Simulation summary

Formula & Method & Niobium-iodine distance in the activated complex (bond being broken) [Å] & ν‡ (magnitude of the imaginary frequency, fixed slab) [cm⁻¹] & net Bader charge on the adsorbate in the activated complex [e] & ZPE correction to E$_{a}$,fwd [eV] \\
\hline
splitting of chemisorbed NbI$_{2}$ into adsorbed NbI and an iodine adatom on Si-terminated NbSi$_{2}$(10-12) & rev-vdW-DF2 & 3.42 & 57 & 0.13 & -0.01 \\